Computed values

According to DFT-r2SCAN, MgCdO2 (space group R-3m) has a shear modulus of elasticity of 77 GPa and an E of 198 GPa.

At the r²SCAN+rVV10 level, Al2SnCl8 (space group C2/c) shows a shear modulus of elasticity of 5 GPa and an E of 14 GPa.

According to r²SCAN+rVV10, silicon has a shear modulus of elasticity of 68.1 GPa and an E of 166 GPa. Measurements on it find a shear modulus of 64.1 GPa and a Young's modulus of 169 GPa (single crystal, bulk crystal).

According to DFT-r2SCAN, Mg$_3$Ag$_7$Hg$_2$ (space group P4/mmm) has a shear modulus of elasticity of 16 GPa and an E of 45 GPa.

At the DFT-r2SCAN level, chromium(II,III) fluoride (space group C2/c) shows a shear modulus of elasticity of 33 GPa and an E of 81 GPa.

According to r²SCAN+rVV10, rock-salt lead(II) selenide (space group Fm$\bar{3}$m) has a shear modulus of elasticity of 30.6 GPa and an E of 77 GPa. Experiment gives it a shear modulus of 25.9 GPa (clausthalite) and a Young's modulus of 66.9 GPa (clausthalite).

According to DFT-r2SCAN, CaMgF$_4$ (space group Cmc2$_1$) has a shear modulus of elasticity of 31 GPa and an E of 82 GPa.

According to DFT-r2SCAN, FeTa$_2$S$_6$ (space group P$\bar{3}$1m) has a shear modulus of elasticity of 49 GPa and an E of 120 GPa.